Relaxed structures from a DFT study of one N2 molecule in amorphous Sc2O3

They can include metastable forms, forms that only their symmetry keeps from distorting, and reference structures, such as a clean host or a free molecule. Many lattices were held, and may come from another functional. Learned potentials proposed many of the starting structures, and made any amorphous part.

A cell of the film with one added N2 (2 N, 63 O and 42 Sc atoms), relaxed in r2SCAN+rVV10:
107
Lattice="10.6758 -0.2415 -0.0293 -0.237 10.7032 0.0977 -0.0267 0.1003 10.9111" pbc="T T T"
Sc 9.007 8.445 0.088
Sc 8.228 1.438 0.235
Sc 3.232 1.954 0.347
O 9.419 10.348 0.347
Sc 6.193 3.867 0.352
Sc 8.903 5.308 0.603
Sc 5.493 10.027 0.558
O 2.571 3.883 0.829
O 2.265 7.349 0.772
O 1.526 0.784 0.971
Sc 6.131 7.042 0.98
O 8.085 3.479 1.12
Sc 2.353 9.613 1.128
Sc 3.384 5.749 1.223
O -0.052 4.75 1.358
O 9.604 7.031 1.48
O 7.235 8.728 1.542
O 6.466 0.909 1.602
O 0.727 9.071 2.106
O 4.212 9.32 2.064
Sc 10.626 -0.113 2.159
O 9.027 1.177 2.196
O 7.365 5.905 2.159
O 3.682 1.875 2.287
O 5.55 3.837 2.253
Sc 0.838 7.076 2.421
Sc 9.619 3.072 2.453
O 4.782 6.631 2.51
Sc 2.421 3.37 2.837
O 2.166 5.444 2.825
Sc 5.445 2.034 3.134
Sc 8.496 7.487 3.079
Sc 7.415 10.424 3.053
O 0.67 2.557 3.275
O 9.07 9.412 3.426
N 1.804 0.108 3.532
Sc 5.997 5.307 3.616
N 2.673 10.65 3.684
Sc 4.32 8.311 3.773
O 2.287 7.689 4.006
O 10.208 6.818 4.096
O 6.985 1.083 4.3
O 9.128 3.662 4.311
O 3.634 3.955 4.373
O 6.294 9.107 4.406
Sc 2.804 5.744 4.741
O 7.631 6.369 4.783
O 4.527 1.268 5
O 6.166 3.763 5.086
Sc 0.338 2.993 5.236
O 4.811 6.551 5.209
O 0.855 4.958 5.354
Sc 9.397 5.376 5.375
Sc 0.85 7.878 5.501
Sc 7.849 2.437 5.555
Sc 5.866 -0.076 5.676
O 9.614 1.436 5.707
O 3.895 9.371 5.663
O 2.02 2.01 5.76
O 0.894 9.772 5.861
Sc 2.824 0.198 5.971
Sc 4.284 2.996 5.994
Sc 7.305 8.107 5.962
O 2.309 6.806 6.501
O 8.583 9.413 6.628
Sc 10.369 -0.076 6.7
Sc 6.434 5.099 6.721
O 8.287 4.072 6.884
Sc 4.06 7.726 6.902
O 6.862 1.156 7.048
O 10.329 6.465 6.952
O 2.967 4.118 7.297
O 5.966 8.96 7.332
Sc 1.211 5.311 7.414
O 7.489 6.679 7.421
O 3.944 1.158 7.638
O 0.306 3.448 7.555
O 5.433 3.658 7.675
Sc 2.005 2.388 7.805
O 1.428 0.421 7.962
O 4.994 6.244 8.023
Sc 7.582 10.311 8.308
O 9.485 0.741 8.456
O 3.047 8.49 8.469
Sc 9.157 3.046 8.588
Sc 9.13 6.589 8.617
Sc 5.813 1.931 8.754
Sc 4.069 4.742 8.984
Sc 6.291 7.538 8.982
Sc 2.904 10.347 9.007
O 8.06 8.602 9.232
O 2.018 5.571 9.386
O 9.755 4.824 9.51
O 7.378 2.913 9.654
O 6.812 0.376 9.84
O 1.846 2.425 9.761
O 10.362 7.48 9.848
Sc 1.648 7.658 9.77
Sc 0.418 0.817 9.991
O 4.712 3.003 10.155
O 1.446 9.684 10.209
O 7.508 6.398 10.353
O 10.03 2.352 10.46
O 5.332 8.373 10.48
O 3.993 0.235 10.62
Sc 0.787 4.126 10.567
O 4.941 5.578 10.825

A cell of the film with one added N2 (2 N, 63 O and 42 Sc atoms), relaxed in r2SCAN+rVV10:
107
Lattice="10.6758 -0.2415 -0.0293 -0.237 10.7032 0.0977 -0.0267 0.1003 10.9111" pbc="T T T"
O 9.633 -0.046 0.148
Sc 3.288 2.159 0.127
Sc 8.181 1.581 0.201
Sc 6.204 4.102 0.195
Sc 9.121 8.71 0.304
Sc 8.884 5.342 0.471
Sc 5.562 10.035 0.46
O 1.473 1.064 0.837
O 2.477 3.808 0.901
O 1.965 6.718 0.875
Sc 6.034 7.098 0.94
O 8 3.569 1.156
Sc 3.455 5.501 1.376
O 9.649 6.991 1.378
O -0.109 4.791 1.487
O 7.081 8.784 1.455
O 6.514 0.915 1.552
Sc 2.693 10.323 1.554
O 3.697 1.607 2.122
O 5.339 3.898 2.131
Sc 0.095 0.49 2.226
O 8.989 1.258 2.223
O 7.347 5.999 2.189
O 4.347 9.392 2.195
O 9.281 9.299 2.411
Sc 9.509 3.141 2.493
Sc 0.766 6.488 2.46
O 4.79 6.594 2.475
Sc 2.352 3.046 2.822
Sc 7.447 10.42 2.865
O 2.184 5.088 2.996
Sc 8.486 7.451 3.008
Sc 5.425 2.024 3.065
O 0.543 2.392 3.309
O 1.561 10.347 3.254
Sc 6.011 5.286 3.586
Sc 4.147 8.083 3.7
O 2.208 7.437 3.889
O 10.112 6.755 4.055
O 6.946 1.02 4.212
O 3.439 3.494 4.449
O 9.064 3.574 4.361
O 6.683 9.039 4.403
N 9.773 10.214 4.546
O 4.437 1.088 4.86
Sc 2.795 5.38 4.888
O 7.562 6.281 4.888
N 9.196 9.316 4.895
O 6.106 3.647 4.964
Sc 2.367 10.673 5.046
O 4.748 6.309 5.117
Sc 0.195 2.878 5.324
O 0.738 4.878 5.349
Sc 9.334 5.303 5.422
O 3.907 9.225 5.42
Sc 0.889 7.724 5.458
Sc 7.764 2.342 5.578
Sc 5.616 10.477 5.636
O 9.476 1.332 5.868
O 1.561 1.485 5.897
Sc 4.415 2.784 6.03
Sc 7.52 8.087 6.056
O 1.059 9.541 6.11
O 2.324 6.696 6.469
Sc 6.4 5.163 6.634
O 8.222 4.049 6.827
Sc 10.632 -0.068 6.915
O 10.334 6.479 6.872
Sc 3.978 7.743 6.884
O 6.736 1.058 6.991
O 2.932 4.054 7.084
O 6.059 8.93 7.227
O 8.944 9.111 7.193
Sc 1.13 5.278 7.43
O 0.261 3.42 7.525
O 7.557 6.647 7.515
O 5.468 3.68 7.596
Sc 2.075 2.282 7.731
O 3.934 1.335 7.771
O 4.981 6.268 7.91
O 1.356 0.41 8.433
Sc 7.641 10.339 8.37
O 9.418 0.914 8.469
Sc 9.316 7.18 8.498
O 3.019 8.487 8.452
Sc 9.127 3.288 8.572
Sc 5.771 1.947 8.75
Sc 3.991 4.794 8.853
Sc 6.281 7.454 8.992
Sc 2.913 10.318 9.112
O 2.032 5.595 9.259
O 9.809 5.154 9.466
O 7.942 8.576 9.518
O 1.862 2.754 9.645
O 7.355 3.021 9.637
O 6.86 0.451 9.82
O -0.157 8.201 9.853
Sc 0.303 1.219 10.003
O 4.729 3.198 10.049
Sc 1.774 7.703 9.998
O 7.169 6.1 10.429
O 5.246 8.407 10.399
O 9.988 2.687 10.451
O 4.174 0.493 10.559
Sc 0.852 4.361 10.571
O 4.702 5.676 10.741
O 2.062 9.482 10.787

A cell of the film with one added N2 (2 N, 63 O and 42 Sc atoms), relaxed in r2SCAN+rVV10:
107
Lattice="10.6758 -0.2415 -0.0293 -0.237 10.7032 0.0977 -0.0267 0.1003 10.9111" pbc="T T T"
Sc 8.233 1.523 0.118
Sc 3.321 2.169 0.173
Sc 6.241 4.011 0.241
Sc 5.529 10.07 0.443
O 9.539 10.385 0.434
Sc 8.935 5.368 0.502
O 2.514 3.879 0.827
O 2.084 6.983 0.919
Sc 6.103 7.103 0.869
O 1.441 1.157 0.982
O 8.073 3.554 1.063
Sc 3.458 5.6 1.282
O -0.059 4.81 1.435
O 9.723 7.108 1.37
O 7.16 8.804 1.376
O 6.467 0.944 1.526
Sc 2.604 10.315 1.523
O 7.386 5.938 2.046
O 8.964 1.258 2.123
O 5.384 3.871 2.126
O 4.302 9.428 2.145
Sc 0.012 0.399 2.247
O 3.65 1.617 2.153
Sc 0.829 6.577 2.447
O 4.839 6.638 2.436
Sc 9.537 3.136 2.452
Sc 2.314 3.115 2.779
O 2.238 5.168 2.918
Sc 7.337 10.407 2.905
Sc 8.534 7.449 2.98
O 9.091 9.34 3.01
Sc 5.378 2.024 3.052
O 1.492 10.272 3.241
O 0.533 2.48 3.339
Sc 6.035 5.322 3.52
Sc 4.24 8.171 3.696
O 2.226 7.456 3.92
O 10.147 6.752 4.032
O 6.854 1.066 4.222
O 9.037 3.623 4.324
O 6.346 9.078 4.343
O 3.375 3.559 4.445
N 9.423 0.848 4.484
N 10.061 -0.074 4.598
O 7.57 6.383 4.725
Sc 2.795 5.478 4.843
Sc 2.499 -0.004 4.934
O 4.323 1.152 4.857
O 6.064 3.73 4.965
O 4.777 6.343 5.121
Sc 0.159 3.005 5.366
O 0.738 4.911 5.376
Sc 9.283 5.379 5.404
O 3.785 9.287 5.425
Sc 0.843 7.769 5.453
Sc 7.698 2.474 5.563
Sc 5.477 10.568 5.651
O 1.424 1.518 5.91
Sc 7.352 8.184 5.924
Sc 4.372 2.855 6.021
O 0.993 9.561 6.138
O 9.38 1.855 6.496
O 2.302 6.747 6.463
Sc 6.306 5.24 6.59
O 8.641 9.493 6.625
O 8.172 4.2 6.808
Sc 10.572 -0.038 6.912
O 10.28 6.473 6.896
Sc 3.918 7.82 6.894
O 6.658 1.17 6.95
O 2.946 4.085 7.12
O 5.897 8.994 7.207
O 7.462 6.751 7.363
Sc 1.167 5.355 7.465
O 5.451 3.743 7.605
O 3.925 1.345 7.744
Sc 2.058 2.298 7.742
O 0.384 3.532 7.7
O 4.932 6.33 7.915
Sc 7.568 10.385 8.207
O 1.351 0.404 8.347
Sc 9.161 3.002 8.386
O 2.976 8.507 8.507
O 9.453 0.658 8.649
Sc 9.131 6.72 8.574
Sc 5.775 1.979 8.722
Sc 4.028 4.816 8.861
Sc 6.245 7.595 8.894
Sc 2.892 10.372 9.062
O 7.963 8.676 9.207
O 2.055 5.611 9.33
O 9.799 4.988 9.496
O 7.396 2.966 9.575
O 1.903 2.584 9.685
O 10.394 7.756 9.691
O 6.812 0.434 9.769
Sc 1.672 7.772 9.988
Sc 0.425 0.961 10.093
O 4.755 3.183 10.069
O 7.476 6.417 10.281
O 10.018 2.475 10.397
O 5.248 8.426 10.388
Sc 0.797 4.197 10.472
O 4.093 0.448 10.587
O 4.912 5.673 10.743
O 1.748 9.683 10.675
Sc 8.968 8.665 10.951

A cell of the film with one added N2 (2 N, 63 O and 42 Sc atoms), relaxed in r2SCAN+rVV10:
107
Lattice="10.6758 -0.2415 -0.0293 -0.237 10.7032 0.0977 -0.0267 0.1003 10.9111" pbc="T T T"
Sc 9 8.492 0.056
Sc 8.226 1.452 0.2
Sc 3.241 2.054 0.177
Sc 6.183 3.898 0.348
O 9.489 10.346 0.382
Sc 5.56 10.052 0.517
Sc 8.956 5.426 0.595
O 2.512 3.793 0.848
O 1.457 0.991 0.905
Sc 6.161 7.097 0.947
O 8.134 3.585 1.032
O 2.201 6.949 0.991
O 0.039 4.874 1.344
Sc 3.545 5.484 1.343
O 9.778 7.16 1.499
O 7.266 8.791 1.506
Sc 2.612 10.179 1.496
O 6.5 0.977 1.587
O 9.032 1.2 2.149
O 5.073 3.871 2.147
O 7.429 5.968 2.104
O 3.656 1.492 2.16
O 4.357 9.385 2.164
Sc 0.053 0.323 2.333
Sc 9.838 3.068 2.29
Sc 0.909 6.566 2.508
O 4.875 6.612 2.485
Sc 2.471 3.071 2.824
O 2.272 5.104 2.952
Sc 7.434 10.388 3.033
Sc 5.342 1.919 3.116
N 7.327 3.526 3.087
Sc 8.599 7.506 3.077
O 1.529 10.132 3.19
O 0.692 2.268 3.252
O 9.16 9.448 3.353
N 7.975 2.787 3.644
Sc 6.037 5.33 3.6
Sc 4.295 8.136 3.739
O 9.718 3.97 4.042
O 2.3 7.391 3.969
O 10.227 6.811 4.118
O 6.801 0.883 4.338
O 6.321 8.947 4.402
O 3.347 3.497 4.554
O 7.642 6.3 4.761
O 4.336 1.081 4.878
Sc 2.849 5.454 4.884
Sc 2.279 10.657 4.97
O 5.991 3.668 5.12
Sc 0.314 2.987 5.231
O 4.848 6.313 5.173
Sc 9.411 5.364 5.406
O 0.928 4.942 5.468
Sc 0.931 7.725 5.511
O 3.756 9.216 5.489
O 9.496 1.479 5.639
Sc 5.444 10.433 5.721
O 1.548 1.487 5.85
Sc 7.674 2.206 5.764
Sc 7.382 8.096 5.965
O 0.867 9.593 5.952
Sc 4.357 2.764 6.114
O 2.387 6.693 6.551
O 8.608 9.494 6.588
Sc 10.504 -0.005 6.662
O 8.272 3.971 6.747
Sc 6.375 5.091 6.663
Sc 4.009 7.724 6.949
O 10.365 6.445 6.95
O 6.629 1.04 7.054
O 2.968 3.989 7.241
O 5.932 8.886 7.259
O 7.544 6.624 7.41
O 0.287 3.405 7.535
Sc 1.21 5.256 7.48
Sc 1.997 2.205 7.731
O 5.489 3.627 7.706
O 3.904 1.272 7.776
O 5.018 6.237 7.982
Sc 7.619 10.353 8.241
O 1.258 0.324 8.298
O 9.384 0.912 8.419
O 3.029 8.438 8.534
Sc 9.152 3.107 8.578
Sc 9.225 6.721 8.597
Sc 5.722 1.859 8.851
Sc 4.07 4.729 8.902
Sc 6.333 7.527 8.941
Sc 2.839 10.302 9.038
O 8.105 8.644 9.148
O 2.089 5.543 9.382
O 9.8 4.911 9.472
O 1.841 2.538 9.673
O 7.349 2.912 9.66
O 6.895 0.364 9.849
O 10.457 7.609 9.844
Sc 1.756 7.667 10.043
Sc 0.37 0.939 10.054
O 4.712 3.113 10.141
O 7.61 6.543 10.366
O 5.382 8.414 10.432
O 4.153 0.395 10.53
O 10.028 2.453 10.517
Sc 0.854 4.198 10.505
O 1.799 9.582 10.649
O 5.024 5.624 10.789

A cell of the film with one added N2 (2 N, 63 O and 42 Sc atoms), relaxed in r2SCAN+rVV10:
107
Lattice="10.9711 0.2395 -0.0408 0.2362 10.6933 0.0107 -0.0471 0.0091 10.8059" pbc="T T T"
O 4.034 6.969 0.27
Sc 2.278 2.567 0.439
O 7.037 4.13 0.446
O 7.434 7.452 0.471
O 3.758 4.282 0.62
Sc 0.321 5.499 0.702
Sc 8.289 2.448 0.936
Sc 5.53 8.15 0.928
Sc 0.564 10.643 0.99
O 3.989 1.718 1.25
Sc 8.213 5.641 1.201
O 6.625 1.403 1.317
O 0.985 3.81 1.419
Sc 9.126 8.574 1.378
O 2.276 9.394 1.451
Sc 5.354 3.191 1.562
O 1.698 6.742 1.568
O 5.16 9.985 1.734
O 9.707 1.312 1.8
O 9.915 6.704 1.889
O 1.45 1.257 2.063
O 9.222 4.012 2.124
Sc 3.675 5.92 2.058
O 10.709 9.484 2.34
Sc 3.136 0.079 2.476
Sc 10.82 2.891 2.727
O 7.887 9.412 2.672
O 5.214 7.266 2.757
Sc 6.122 0.422 3.134
O 4.693 4.434 3.1
Sc 1.436 8.18 3.068
O 7.707 6.185 3.159
O 6.305 2.611 3.526
Sc 9.594 10.807 3.613
Sc 9.639 5.724 3.805
O 2.819 6.614 3.845
Sc 7.009 8.003 3.842
O 4.26 0.909 4.029
O 2.874 9.387 4.036
N 2.047 2.485 4.135
Sc 6.496 4.844 4.151
O 0.174 4.211 4.343
O 0.245 6.992 4.34
O 10.087 1.882 4.425
O 7.587 0.433 4.598
Sc 4.251 7.809 4.602
N 1.56 1.676 4.737
Sc 4.388 2.877 4.718
O 5.717 9.294 4.695
O 8.347 4.252 4.869
Sc 1.634 5.467 4.984
O 10.579 10.025 5.175
Sc 7.531 2.337 5.344
O 5.964 6.405 5.411
O 8.211 8.287 5.436
O 3.292 4.444 5.662
O 5.872 3.662 5.797
Sc 10.229 8.169 5.753
Sc 3.597 10.506 5.771
Sc 9.979 3.951 6.112
O 9.662 6.119 6.097
Sc 10.884 0.969 6.242
Sc 6.939 9.944 6.328
O 3.552 1.914 6.415
O 3.513 8.258 6.403
O 6.609 1.299 6.837
O 8.989 2.296 6.809
Sc 7.745 6.703 6.798
O 1.952 10.625 6.927
O 0.64 2.597 6.975
Sc 5.115 5.109 7.032
O 1.371 5.535 7.012
O 5.02 10.308 7.21
Sc 2.436 3.476 7.282
O 0.295 7.997 7.533
Sc 2.234 7.367 7.642
O 6.555 8.117 7.603
O 6.942 5.211 7.94
O 8.331 9.998 7.935
Sc 4.887 1.644 7.967
O 9.856 4.417 8.12
O 10.439 0.673 8.246
O 4.005 6.427 8.239
Sc 4.736 8.581 8.21
Sc 8.04 1.253 8.322
O 4.227 3.767 8.331
Sc 10.65 6.237 8.287
O 8.986 7.394 8.428
Sc 10.199 9.465 8.785
Sc 10.853 2.71 8.899
Sc 2.046 10.647 8.929
O 2.883 8.778 9.025
O 1.735 3.652 9.348
Sc 8.164 4.426 9.296
O 3.566 0.904 9.434
O 6.319 1.485 9.426
Sc 7.571 8.532 9.386
Sc 3.275 5.119 9.675
O 1.3 6.367 9.713
O 8.92 2.563 9.802
O 5.711 9.248 9.969
O 0.71 9.37 10.163
O 0.902 1.32 10.29
O 9.484 5.5 10.386
O 9.011 9.533 10.461
Sc 5.158 0.51 10.76
Sc 2.154 8.006 10.785

A cell of the film with one added N2 (2 N, 63 O and 42 Sc atoms), relaxed in r2SCAN+rVV10:
107
Lattice="10.9711 0.2395 -0.0408 0.2362 10.6933 0.0107 -0.0471 0.0091 10.8059" pbc="T T T"
Sc 2.301 2.52 0.332
O 4.038 6.994 0.286
O 7.054 4.124 0.422
O 7.421 7.455 0.485
O 3.763 4.278 0.591
Sc 0.298 5.491 0.667
Sc 8.317 2.45 0.939
Sc 5.529 8.181 0.951
Sc 0.563 10.623 1.004
O 0.859 3.713 1.223
Sc 8.201 5.639 1.212
O 6.638 1.422 1.325
O 3.987 1.738 1.257
Sc 9.117 8.565 1.392
Sc 5.389 3.207 1.535
O 2.273 9.386 1.455
O 1.692 6.714 1.564
O 5.157 10.016 1.748
O 9.71 1.296 1.813
O 9.914 6.687 1.883
O 1.441 1.247 2.124
O 9.204 4.004 2.148
Sc 3.699 5.938 2.05
O 10.709 9.466 2.349
Sc 3.116 0.088 2.5
Sc 10.836 2.838 2.749
O 7.881 9.414 2.682
O 5.217 7.326 2.774
N 2.5 3.949 2.94
O 4.888 4.534 3.011
Sc 1.441 8.166 3.07
Sc 6.12 0.433 3.152
O 7.725 6.209 3.184
O 6.261 2.557 3.577
N 2.368 3.036 3.584
Sc 9.615 10.792 3.629
Sc 9.651 5.694 3.788
O 2.833 6.631 3.849
Sc 7.008 8.015 3.864
O 4.211 0.914 4.043
O 2.866 9.381 4.041
Sc 6.537 4.857 4.185
O 0.248 6.972 4.342
O 10.233 1.822 4.422
O 0.18 4.202 4.359
O 7.61 0.439 4.612
Sc 4.253 7.822 4.612
O 5.713 9.326 4.716
Sc 4.416 2.846 4.78
O 8.381 4.204 4.849
Sc 1.641 5.48 4.986
O 10.565 9.994 5.194
Sc 7.521 2.332 5.362
O 5.981 6.425 5.424
O 8.202 8.307 5.467
O 3.345 4.483 5.68
O 5.903 3.68 5.825
Sc 10.223 8.149 5.758
Sc 3.602 10.516 5.751
Sc 9.997 3.939 6.113
O 9.642 6.11 6.113
Sc 10.881 0.958 6.234
Sc 6.93 9.949 6.348
O 3.53 1.922 6.387
O 3.512 8.256 6.414
O 6.582 1.307 6.846
O 8.997 2.272 6.803
Sc 7.734 6.724 6.819
O 0.644 2.58 6.948
O 1.953 10.657 6.874
Sc 5.104 5.122 7.036
O 1.362 5.528 7.003
Sc 2.421 3.476 7.245
O 4.995 10.323 7.234
O 0.298 7.995 7.535
Sc 2.231 7.361 7.643
O 6.543 8.135 7.625
Sc 4.857 1.651 7.985
O 6.941 5.229 7.957
O 8.312 10.019 7.966
O 9.864 4.404 8.126
O 10.47 0.65 8.246
Sc 4.722 8.595 8.225
Sc 8.014 1.265 8.33
O 4.221 3.763 8.317
Sc 10.632 6.237 8.274
O 4 6.432 8.256
O 8.99 7.428 8.432
Sc 10.181 9.453 8.792
Sc 10.854 2.697 8.887
Sc 2.007 10.636 8.899
O 2.862 8.785 9.023
O 1.747 3.613 9.299
Sc 8.155 4.42 9.3
O 6.288 1.508 9.431
Sc 7.557 8.54 9.41
O 3.517 0.94 9.46
Sc 3.26 5.107 9.656
O 1.297 6.347 9.702
O 8.922 2.549 9.796
O 5.7 9.273 9.984
O 0.691 9.346 10.174
O 0.889 1.282 10.292
O 9.451 5.523 10.375
O 9.002 9.53 10.48
Sc 5.144 0.528 10.782
Sc 2.146 7.998 10.79

A cell of the film with one added N2 (2 N, 63 O and 42 Sc atoms), relaxed in r2SCAN+rVV10:
107
Lattice="10.9711 0.2395 -0.0408 0.2362 10.6933 0.0107 -0.0471 0.0091 10.8059" pbc="T T T"
Sc 5.219 0.488 -0.009
O 3.987 6.986 0.295
Sc 2.332 2.553 0.409
O 7.436 7.504 0.486
O 3.768 4.22 0.6
Sc 0.277 5.37 0.772
Sc 5.505 8.151 0.949
Sc 0.547 10.655 1.043
Sc 8.303 2.53 1.066
Sc 8.274 5.692 1.099
O 3.943 1.613 1.24
O 6.652 1.366 1.339
Sc 9.099 8.635 1.39
O 2.23 9.39 1.438
O 1.196 3.785 1.507
O 6.992 4.129 1.467
O 1.663 6.702 1.57
Sc 5.285 3.081 1.72
O 9.923 6.792 1.783
O 5.157 9.951 1.766
O 9.706 1.392 1.926
O 9.583 4.209 2.013
Sc 3.624 5.861 2.041
O 1.429 1.232 2.235
O 10.687 9.526 2.358
Sc 3.337 10.75 2.511
O 5.24 7.194 2.736
O 7.883 9.46 2.725
Sc 10.985 2.887 2.825
O 7.817 6.264 3.144
Sc 1.412 8.165 3.056
Sc 6.117 0.366 3.192
O 4.567 4.363 3.153
O 6.164 2.453 3.61
Sc 9.689 5.674 3.699
Sc 9.604 10.841 3.688
O 2.826 6.618 3.822
Sc 6.541 4.817 3.924
Sc 7.029 7.993 3.855
O 4.128 0.903 4.041
O 2.855 9.346 4.029
O 0.241 6.963 4.297
O 0.29 4.152 4.355
Sc 4.267 7.803 4.547
O 10.181 1.885 4.612
O 8.376 4.113 4.623
O 7.616 0.476 4.676
Sc 4.321 2.866 4.713
O 5.711 9.341 4.672
Sc 1.649 5.485 4.974
O 10.621 9.959 5.17
O 5.999 6.433 5.29
Sc 7.437 2.395 5.401
O 8.212 8.369 5.451
O 3.27 4.439 5.639
O 5.849 3.716 5.687
Sc 10.222 8.104 5.737
Sc 3.631 10.484 5.734
O 9.57 6.055 5.93
Sc 9.999 3.895 6.015
Sc 0.048 0.624 6.284
Sc 6.935 9.967 6.347
O 3.471 1.898 6.389
O 3.558 8.257 6.367
Sc 7.723 6.741 6.703
O 6.551 1.302 6.873
O 0.626 2.507 6.947
Sc 5.082 5.139 6.883
O 1.997 10.557 6.949
O 1.381 5.602 6.989
O 8.64 2.771 7.116
Sc 2.395 3.465 7.224
O 5.001 10.312 7.222
O 0.283 8.021 7.539
Sc 2.249 7.411 7.583
O 6.532 8.103 7.604
O 6.992 5.168 7.674
Sc 4.824 1.653 7.975
O 10.171 4.476 8.021
O 8.264 10.039 7.983
O 10.328 0.738 8.179
O 4.209 3.771 8.229
O 3.98 6.434 8.177
Sc 4.731 8.586 8.211
Sc 7.947 1.308 8.403
Sc 10.717 6.314 8.383
O 8.975 7.393 8.37
Sc 8.401 4.348 8.819
Sc 10.163 9.513 8.767
Sc 10.899 2.683 8.897
O 2.876 8.756 9.041
Sc 2.084 10.618 8.97
O 1.765 3.58 9.324
Sc 7.566 8.529 9.374
O 3.552 0.892 9.452
O 6.246 1.592 9.463
Sc 3.248 5.108 9.632
O 1.328 6.316 9.743
O 8.884 2.65 9.885
N 5.472 5.286 9.979
O 5.707 9.249 9.973
N 6.578 5.246 10.102
O 0.679 9.395 10.148
O 0.886 1.299 10.33
O 9.529 5.454 10.262
O 8.996 9.562 10.45
Sc 2.098 7.975 10.792

A cell of the film with one added N2 (2 N, 63 O and 42 Sc atoms), relaxed in r2SCAN+rVV10:
107
Lattice="10.9711 0.2395 -0.0408 0.2362 10.6933 0.0107 -0.0471 0.0091 10.8059" pbc="T T T"
Sc 2.262 2.598 0.449
O 7.071 4.085 0.403
O 4.076 7.114 0.383
O 7.446 7.419 0.422
O 3.74 4.319 0.514
Sc 0.302 5.509 0.683
Sc 8.317 2.427 0.981
Sc 5.614 8.213 1.037
Sc 0.535 10.644 0.973
O 3.973 1.76 1.225
Sc 8.187 5.626 1.165
O 6.631 1.386 1.334
O 1.015 3.859 1.437
Sc 9.053 8.562 1.398
O 2.212 9.433 1.437
Sc 5.367 3.219 1.481
O 1.639 6.788 1.475
O 5.084 10.027 1.739
O 9.726 1.319 1.848
O 9.871 6.698 1.852
Sc 3.655 5.95 2.004
O 1.433 1.32 2.141
O 9.226 4.013 2.119
O 10.627 9.499 2.321
Sc 3.065 0.145 2.458
O 7.678 9.294 2.621
Sc 10.894 2.889 2.781
O 4.76 4.462 2.948
O 5.192 7.289 2.858
Sc 1.325 8.19 2.986
Sc 6.111 0.373 3.125
O 7.642 6.146 3.098
O 6.263 2.582 3.56
Sc 9.653 10.855 3.647
Sc 9.555 5.669 3.734
O 2.685 6.704 3.721
O 4.202 0.882 3.997
Sc 6.973 7.913 3.978
O 2.754 9.471 4.01
Sc 6.474 4.819 4.173
O 11.101 7.197 4.188
O 11.009 4.417 4.251
Sc 4.075 8.052 4.436
O 10.248 1.836 4.455
O 7.619 0.434 4.577
Sc 4.309 2.795 4.603
O 5.705 9.318 4.729
Sc 1.495 5.417 4.834
O 8.316 4.192 4.862
O 2.618 3.792 4.989
O 10.649 9.985 5.145
N 4.233 5.613 5.224
Sc 7.458 2.327 5.359
O 6.387 6.38 5.507
O 8.284 8.345 5.477
Sc 10.291 8.151 5.718
O 5.738 3.694 5.83
Sc 3.641 10.559 5.789
N 3.618 6.119 6.026
Sc 9.967 3.889 6.087
O 9.737 6.088 6.14
Sc 10.905 0.925 6.24
O 3.618 1.878 6.363
O 3.575 8.423 6.383
Sc 6.973 9.947 6.354
O 8.966 2.267 6.805
Sc 7.89 6.756 6.842
O 6.616 1.298 6.853
O 0.62 2.533 6.929
O 1.455 5.418 6.927
O 1.989 10.699 6.892
Sc 2.386 3.376 7.028
O 5.078 10.336 7.245
Sc 5.407 5.107 7.299
O 0.427 7.959 7.467
Sc 2.353 7.333 7.558
O 6.595 8.104 7.658
Sc 4.893 1.653 7.968
O 7.163 5.229 8.048
O 8.35 10.009 7.956
O 9.943 4.363 8.124
O 10.494 0.626 8.24
O 4.176 3.783 8.189
Sc 10.734 6.199 8.216
Sc 8.056 1.243 8.349
Sc 4.79 8.646 8.269
O 4.15 6.457 8.358
O 9.142 7.478 8.457
Sc 10.231 9.398 8.773
Sc 10.915 2.659 8.879
Sc 2.045 10.629 8.907
O 2.89 8.764 8.966
O 1.726 3.562 9.291
Sc 8.302 4.324 9.349
O 3.588 0.867 9.409
O 6.32 1.559 9.436
Sc 7.609 8.523 9.419
Sc 3.17 5.036 9.557
O 1.367 6.326 9.642
O 9.009 2.472 9.851
O 5.771 9.283 10.022
O 0.727 9.356 10.143
O 0.942 1.286 10.322
O 9.507 5.486 10.371
O 9.043 9.536 10.48
Sc 5.159 0.529 10.762
Sc 2.191 8.021 10.753
